First-principles data

Task: estimate the DFT (r2SCAN) result for C at an interstitial site near the interface between (1-100)-oriented 4H-SiC and its SiO₂ overlayer (1.0 Å from interface 1 on the a-SiO₂ side, q = +2: 1 C + 1 O neighbours, q = -2: 1 O neighbours) (remark: one site in one model; one charge is only metastable; includes a wider rearrangement of the stack; its rebonding leaves an atom further out short of a bond; the same calculation in HSE06 missed its lab check).
Answer: E(+2/+1) − EV in terms of the 4H-SiC valence band edge -0.77 eV and E(-1/-2) − EV in terms of the 4H-SiC valence band edge 2.99 eV